{"compound": "(100) tetragonal TaNb₂Mo₅ surface", "space_group": "No. 139", "system": "9.0 Å film", "method": "DFT (LDA)", "work function [eV]": 4.34}
{"compound": "rhombohedral Mn₃PtS₈", "space_group": "No. 166", "system": "two-dimensional structure, 1 layer", "method": "hybrid DFT (HSE06)", "calculated energy band gap [eV]": 0.92}
{"compound": "monoclinic NbTi₂SnS₈", "space_group": "No. 5", "system": "In-on-Ti substitution (InTi) (site 1 of 2), 1 in 8", "method": "MACE-MPA-0 (machine-learned potential)", "remark": "doubtful: it includes the strain energy of another functional's geometry", "substitution energy [eV]": 2.68}
{"compound": "orthorhombic K₂TlCl₃", "space_group": "No. 71", "method": "PET-OMAD-S (machine-learned potential)", "compression modulus [GPa]": 19}
{"compound": "triclinic ZrS₂Br₂", "space_group": "No. 2", "system": "two-dimensional structure, 2 layers", "method": "MGGAC", "electron affinity (EA) [eV]": 4.76}
{"compound": "(110) cubic ZrAuGa surface", "space_group": "No. 216", "system": "13.2 Å film", "method": "DFT (r2SCAN)", "surface energy σ [J/m²]": 1.91}
{"compound": "Ca5Ge3O11", "space_group": "P-1", "system": "Sn substituting for Ge (site 2 of 3), 1 in 6", "method": "hybrid DFT (HSE06)", "calculated widest band gap in the vicinity of the Fermi level [eV]": 4.844, "calculated electronic gap between occupied and empty levels [eV]": 4.844}
{"compound": "(110) cubic Ba₂GaSn₆ surface", "space_group": "No. 225", "system": "14.4 Å film", "method": "hybrid DFT (HSE06)", "work function [eV]": 3.38}
{"compound": "monoclinic La₂AuSi₂", "space_group": "No. 12", "method": "DFT-PBEsol", "V/N [A^3/atom]": 23.3}
{"compound": "(11-20) hexagonal Nb₄SnC₂S surface", "space_group": "No. 187", "system": "4.9 Å film", "method": "DFT (r2SCAN)", "surface energy σ [J/m²]": 2.00}
{"compound": "monoclinic SnGeSe₂", "space_group": "No. 8", "system": "neutral Se vacancy (VSe) (site 3 of 8), 48-atom cell, from the pure elements", "method": "DFT (LDA)", "remark": "doubtful: it includes the strain energy of another functional's geometry", "defect formation energy [eV]": 2.38}
{"compound": "rhombohedral MgHg₄Te₅", "space_group": "No. 160", "method": "DFT (r2SCAN)", "formation energy per atom [eV per atom]": -0.37}
{"compound": "In3Se", "space_group": "R-3m", "system": "(11-20) surface, 7.8 Å film", "method": "DFT-PBEsol", "average distance from each atom to its closest neighbor [angstrom]": 2.861, "height difference between the highest and lowest nuclei in the film [angstrom]": 6.175, "minimum distance between any two atoms [angstrom]": 2.740}
{"compound": "InVO4", "space_group": "Cmcm", "experiment": "bulk modulus = 69 GPa (CrVO4-type)", "method": "DFT (r2SCAN)", "compression modulus [GPa]": 88}
{"compound": "wurtz-kesterite Li₂ZnSnSe₄", "system": "Pb-on-Li substitution (PbLi) (site 1 of 2), 1 in 8", "method": "PET-OMat-S (machine-learned potential)", "substitution energy [eV]": 2.02}
{"compound": "Zn2SSe", "space_group": "Pmc21", "system": "Al substituting for Zn (site 3 of 4), 1 in 16", "method": "DFT (r2SCAN)", "substitution energy [eV]": 1.35}
{"compound": "beta-CuCNS", "space_group": "No. 186", "system": "In-on-Cu substitution (InCu), 1 in 18", "method": "PET-OMat-S (machine-learned potential)", "substitution energy [eV]": 0.79}
{"compound": "Cs₂LaAgI₆", "system": "(10-10) slab, about 7 Å thick, with Br for the outermost I", "method": "DFT (r2SCAN)", "calculated energy band gap [eV]": 3.25}
{"compound": "rhombohedral Cs₄BeP₂", "space_group": "No. 166", "method": "DFT (r2SCAN)", "me* [m_e]": 0.38}
{"compound": "(010) monoclinic InGa₂Al₂Sb₅ surface", "space_group": "No. 8", "system": "4.4 Å film", "method": "PET-OMAD-S (machine-learned potential)", "surface energy σ [J/m²]": 0.47}
{"compound": "YScRhNi", "space_group": "F-43m", "system": "Zr substituting for Sc, 1 in 8", "method": "HSE12s", "density of states within about 0.4 eV of the Fermi energy [states/eV per atom]": 0.510}
{"compound": "chalcopyrite copper aluminum disulfide", "method": "hybrid DFT (HSE06)", "remark": "doubtful: it includes the strain energy of another functional's geometry", "formation energy per atom [eV per atom]": -0.97}
{"compound": "(010) orthorhombic strontium metasilicate surface", "space_group": "No. 33", "system": "16.9 Å film", "method": "HLE17", "E_vac − E_VBM [eV]": 6.86}
{"compound": "CaMgSb2", "space_group": "Pmmn", "system": "(100) surface, 8.7 Å film", "method": "r²SCAN+D3(BJ)", "calculated energy band gap [eV]": 0.21}